DFT results

Task: estimate the r2SCAN result for V_Sb× (site 2 of 2) in Al₆P₃AsSb₂ (Pm, no. 6) (24-atom supercell).
Answer: avg. 1NN radial relaxation around the defect (+ outward, − inward) -0.291 angstrom and largest atomic shift in the host crystal 0.465 angstrom

Q: What does r2SCAN give for a neutral Ga vacancy (next to 2 As and 2 Sb) in In3Ga3AsSb5 (Cm) (36-atom cell)?
A: The avg. 1NN radial relaxation around the defect (+ outward, − inward) is -0.170 angstrom and the largest atomic shift in the host crystal is 0.548 angstrom.

Task: estimate the r2SCAN result for V_Mg× in ordered Mg₀.₂₅Hg₀.₂₅Zn₀.₅Te (P3m1, no. 156) (32-atom supercell).
Answer: avg. 1NN radial relaxation around the defect (+ outward, − inward) -0.169 angstrom and largest atomic shift in the host crystal 0.173 angstrom

Task: estimate the r2SCAN result for Vac_W× (site 4 of 4) in V₅W₁₁ (P4/mmm, no. 123) (32-atom supercell).
Answer: avg. 1NN radial relaxation around the defect (+ outward, − inward) -0.046 angstrom and largest atomic shift in the host crystal 0.061 angstrom